r²SCAN predicts that Ca2Zn4Al3 (Cmce) has an electronic density of states at the Fermi level N(E_F) of 0.34 per eV per atom.

r²SCAN gives AuPt2Mg4 (#166) a bare Drude plasma energy of 5.62 eV, a minimum unscreened plasma energy over polarizations of 4.73 eV, an energy of the lowest plasmon mode of 14.89 eV, a plasmonic figure of merit −ε′/ε″ at 633 nm of 0.86, a solar absorptance at zero transmittance of 30 % and a visible light transmittance of a 10 nm film of 27 %.

r²SCAN predicts that PuCrGa2O8 (#65) has a net spin moment of 0.33 μB/atom.

r²SCAN gives Pd3CaSb (#74) an interband contribution to ε_2 at 0.5 eV of 30, an interband contribution to ε_2 at 0.75 eV of 27, an interband contribution to ε_2 at 1 eV of 29, an interband contribution to ε_2 at 1.25 eV of 29, an interband contribution to ε_2 at 1.5 eV of 30 and an interband contribution to ε_2 at 2 eV of 18.

r²SCAN+rVV10 gives Ag2AuTe2 (C2/m) a real part of the relative permittivity at 633 nm of 0.48 and an ε_2 at 633 nm of 10.

r²SCAN predicts that LiMgPd2Al2 (P-3m1) has an absolute value of the nuclear quadrupole coupling constant of magnesium of 8.19 MHz, a maximum magnesium nuclear quadrupole resonance (NQR) frequency of 2.46 MHz, a V_zz at the Pd nucleus of -0.97 ×10²¹ V/m², a η of the EFG at Pd of 0.00, an absolute value of the nuclear quadrupole coupling constant of palladium of 15.4 MHz and a maximum palladium nuclear quadrupole resonance (NQR) frequency of 4.63 MHz.

r²SCAN gives AuPdCo (#129) a real part of the relative permittivity at 633 nm of -13 and an ε_2 at 633 nm of 18.

r²SCAN with spin–orbit coupling predicts that LiTlSrF6 (P312) has a SOC-induced valence-band spin splitting of 12 meV and an energy separation of the spin-split conduction bands of 0.00 meV.

r²SCAN predicts that Ga4AgNi3La2 (#115) has a partial DOS of La 5d states at E_F per eV and La atom of 0.90, a partial DOS of La 4f states at E_F per eV and La atom of 0.088, a partial DOS of Ni 3d states at E_F per eV and Ni atom of 0.64, a partial DOS of Ag 4d states at E_F per eV and Ag atom of 0.097, a partial DOS of Ga 4s states at E_F per eV and Ga atom of 0.048 and a partial DOS of Ga 4p states at E_F per eV and Ga atom of 0.65.

HSE06 gives hexagonal ditungsten trinitride a calculated band gap with SOC of 0.00 eV.

r²SCAN+rVV10 gives Y4SeS5 (Immm) an electron band mass of 0.36 m₀.

r²SCAN shifted to the HSE06 gap predicts that LiClO4·H2O (#15) has a refractive index in the long-wavelength limit of 1.56, an optical permittivity ε_opt of 2.44, an index of refraction n for 589 nm light of 1.57, a birefringence in the long-wavelength limit of 0.028, a birefringence at 589 nm of 0.029 and a V-number of 80.